Calculated properties

At the harmonic transition-state theory on optB88-vdW//rev-vdW-DF2 level, the reaction CH₃CH₂I* → CH₃CHI* + H* on Ru(0001) precovered with 1.3 hfac per nm² (1.59 nm² cell, hfac: hexafluoroacetylacetonate) (remark: the same calculation in rev-vdW-DF2 missed its lab check on clean surfaces' barriers; any barrier to entering the layer is left out; only an estimate, as no saddle converged; further bonds break past the saddle) shows a log10 of the reaction probability per collision from the gas (300 °C, if the layer doesn't block it) of 0.0.